{"compound": "Ni₃PSn₂Cl", "space_group": "R3m", "system": "+1% strain applied along the [112̄0] axis", "method": "PET-OMat-S (machine-learned potential)", "cell volume per atom [Å^3/atom]": 16.9}
{"compound": "W₂ReO₉", "space_group": "P3̄m1", "method": "MACE-MPA-0 (machine-learned potential)", "cell volume per atom [Å^3/atom]": 14.1}
{"compound": "GaAlNAs", "space_group": "P3m1", "system": "biaxially strained by +1.6% in the (0001) plane", "method": "PET-MAD-S 1.6 (machine-learned potential)", "cell volume per atom [Å^3/atom]": 16.4}
{"compound": "BiCuSeO", "space_group": "P4/nmm", "method": "PET-MAD-S 1.6 (machine-learned potential)", "cell volume per atom [Å^3/atom]": 17.4}
{"compound": "FeNiB₂", "space_group": "Pmn2₁", "system": "biaxially strained by -1% in the (001) plane", "method": "PET-OMAD-S (machine-learned potential)", "cell volume per atom [Å^3/atom]": 7.6}
{"compound": "K₂Na₂GeSe₄", "space_group": "Fddd", "method": "r2SCAN", "cell volume per atom [Å^3/atom]": 30.6}
{"compound": "CuAlTe₂", "space_group": "R3̄m", "method": "PET-OMAD-S (machine-learned potential)", "cell volume per atom [Å^3/atom]": 21.7}
{"compound": "MnFe2Pt4Ni5", "space_group": "P4mm", "method": "PET-OMat-S (machine-learned potential)", "cell volume per atom [Å^3/atom]": 12.8}